Compound & System & Theory & Remark & Electronic energy of the second intermediate relative to the separated reactants (with the bond whole and a new group other than water on the metal) [kJ/mol] \\
\hline
Ga–Sb bond cleavage in GaCl$_{2}$(H$_{2}$O)-SbH$_{2}$ (a cluster model of GaSb) by HF in aqueous solution & 3 additional explicit water molecules, 1 M etchant, pathway in which the metal first binds the incoming group & ωB97M-V/SMD//B3LYP-D4 & this method missed its lab check; includes the metal's uptake of water; the metal may hold too few waters & -19.6 \\